Simulation summary

orthorhombic BiO4V; r²SCAN; ΔH_f -2.12 eV/atom
Cd2GeSiAs4 (I-4); r²SCAN; shear modulus μ 33 GPa; Young's modulus (Y) 84 GPa
FeN3Sr3(0001) (P63/m); r²SCAN (remark: on (0001), with the saddle 0.54 eV below the gas); kinetic barrier to dissociative adsorption of NH3 gas with the r2SCAN meta-GGA 0.00 eV
N3Ti4Zn (P63/mmc), Be interstitial; r²SCAN; interstitial beryllium binding energy 0.84 eV; partial atomic volume of a single added Be atom 1.8 Å³; change in the cell's net magnetic moment due to a single beryllium interstitial 0.00 μ_B